Simulation summary

Within PET-MAD-S 1.6 (machine-learned potential), Fr3AtI2Br3Cl3 (Cm, #8) is found to have a cell volume per atom of 38.5 Å3/atom.

HgAl4As4S (R3m, #160) was studied in r2SCAN+D3(BJ), where its cell volume per atom equals 23.0 Å3/atom.

SnHg2ZnTe4 (P-4m2, #115) was studied in DFT-HSE06, where its cell volume per atom equals 36.1 Å3/atom.

In7PAs6 (R3m, #160) (+2% strain applied along the [11-20] axis) was studied in DFT-HSE06, where its cell volume per atom equals 28.3 Å3/atom.

SrMgSi (F-43m, #216) was studied in DFT-r2SCAN, where its cell volume per atom equals 28.6 Å3/atom.

Mg2Ta2O7 (C2/m, #12) was studied in DFT-HSE06, where its cell volume per atom equals 13.6 Å3/atom.

zirconium disulphide (Fd-3m, #227) was studied in GFN1-xTB (tight binding), where its cell volume per atom equals 24.7 Å3/atom.

Within vdW-DF2, Ta2TiC3 (I4/mmm) is found to have a cell volume per atom of 11.5 Å3/atom.